First-principles data

DFT-HSE06 gives Cu4CaSbAs [Cmmm, no. 65] (remark: doubtful: it includes the strain energy of another functional's geometry) a formation energy per atom of -0.39 eV per atom.